crystal; case; method; remark; optical ionization energy (vertical) for electron detrapping from charge -2 [eV]
m-hafnia; rhenium incorporated on the hafnium sublattice (ReHf), total spin moment of 2 μB in the -1 charge state and 3 μB in the -2 charge state; DD-r2SCAN; "a lower electronic state was found; one charge is never the lowest (negative U); the spin is unsure; such values missed their lab check"; 3.28